{"formula": "P42/nmc tetragonal ZrO2 containing 12.5% aluminum and 6.25% molybdenum on the metal sites", "case": "fully relaxed, single Zr26Al4Mo2O64 SQS", "xc": "GGA-PBEsol", "remark": "the same calculation in r2SCAN+rVV10 missed its lab check; the monoclinic phase is strongly distorted; the tetragonal cell is distorted, and is tetragonal only on average", "energy relative to the monoclinic phase [meV per formula unit]": 6.8}
{"formula": "tetragonal (P42/nmc) ZrO2 with Ba on 6.25% of the cation sites and Mo on 6.25% of the cation sites", "case": "stress-free, one quasi-random Zr28Ba2Mo2O64 cell", "xc": "r²SCAN", "remark": "the same calculation in r2SCAN+rVV10 missed its lab check; the monoclinic phase is strongly distorted", "energy relative to the monoclinic phase [meV per formula unit]": -5.3}